[GGA-PBEsol] rutile (100) TiO2/SnO2 SL, repeating sequence of 2 then 1 cation planes, unstressed cell (remark: not checked against measurements; the rutile cell can't hold a distortion that may lower it): total energy referenced to 0.667 rutile-phase TiO2 plus 0.333 rutile-phase SnO2 = 54.9 meV per formula unit